First-principles data

We ran RPBE on Ni4TlPb4Bi8 (010) (P21) (slab: large) (remark: relaxed again to a b axis 7% longer than its try's) and found that its DFT-RPBE adsorption energy E_ads of H is 0.70 eV.

We ran RPBE on the (110) surface of LaNiAsO (P4/nmm) and found that its DFT-RPBE adsorption energy E_ads of H is -0.14 eV.